DFT results

| crystal | space group | method | mean interatomic distance between gold and its 14 nearest neighbouring atoms [Å] | mean interatomic distance between silver and its 14 nearest neighbouring atoms [Å] |
|---|---|---|---|---|
| Ta16AgAu | C2/m | r²SCAN | 3.058 | 3.057 |